First-principles data

* VW4Si3(112) slab [I4/mcm]: r2SCAN vacuum work function 4.35 eV
* Mo2N3(0001) slab [P6_3/mmc]: r2SCAN vacuum work function 7.15 eV
* LuTaOs4Sn2(103) slab [P4/mmm]: r2SCAN vacuum work function 4.19 eV
* TaPtAs(112) slab [Pnma]: PBEsol vacuum work function 4.59 eV
* HfTi4Mn2(11-20) slab [R-3m]: r2SCAN vacuum work function 4.30 eV
* IrAl2 [Fm-3m], (111) surface: r2SCAN vacuum work function 4.27 eV
* ScFeSi(101) slab [Pnma]: r2SCAN vacuum work function 3.34 eV
* L10 NiPt(210) slab: r2SCAN vacuum work function 4.62 eV
* Ti7Mn8Sn5(120) slab [I4/m]: r2SCAN vacuum work function 4.20 eV
* Fe3Ge(114) slab [I4/mmm]: r2SCAN+rVV10 vacuum work function 4.58 eV
* Ti4Mn2InSn(111) slab [P-4m2]: r2SCAN vacuum work function 3.70 eV
* Cu3GaTe4(102) slab [I-42m]: r2SCAN+rVV10 vacuum work function 5.26 eV
* Nb2V4InSn(211) slab [P4/mmm]: r2SCAN vacuum work function 3.85 eV
* SrCo5P3(130) slab [Cmcm]: r2SCAN vacuum work function 3.80 eV
* PrCd3(211) slab [Fm-3m]: PBEsol vacuum work function 3.54 eV
* Fe2ZnGa [P4/mmm], (110) surface: r2SCAN vacuum work function 4.14 eV
* Mg3Co2 [P4132], (310) surface: r2SCAN vacuum work function 3.68 eV
* ε-CoSi(110) slab, nonmagnetic calculation: PBEsol vacuum work function 5.04 eV [experiment: CoSi (P213): work function 4.87 eV (polycrystal)]
* Mo3Mn(214) slab [P4/mmm]: r2SCAN vacuum work function 4.07 eV
* Fe7Ge(100) slab [C2/m]: r2SCAN+rVV10 vacuum work function 4.05 eV
* Sc4As3(001) slab [I4/mmm]: r2SCAN+rVV10 vacuum work function 4.03 eV
* VO(101) slab [C2/m]: r2SCAN vacuum work function 3.12 eV
* BaCdInBi2 [R-3m], (10-14) surface: r2SCAN vacuum work function 3.47 eV
* Fe9Si(110) slab [I4_1/a]: r2SCAN vacuum work function 4.02 eV
* YFe3 [R-3m], (0001) surface: r2SCAN vacuum work function 2.84 eV
* cubic perovskite BaMoO3 [Pm-3m], (110) surface: r2SCAN vacuum work function 3.72 eV
* CoNiB [Fmmm], (131) surface: r2SCAN vacuum work function 5.13 eV
* YThCrCoSi4(112) slab [Pmmn]: r2SCAN vacuum work function 4.16 eV
* ZrTiVCrGe2(10-1) slab [P2_1/m]: r2SCAN vacuum work function 3.69 eV
* FeCo3(111) slab [P4/mmm]: r2SCAN vacuum work function 4.87 eV
* Os2TaAl [P-3m1], (11-20) surface: r2SCAN vacuum work function 4.85 eV
* RuGe2(20-1) slab [C2/m]: r2SCAN vacuum work function 4.86 eV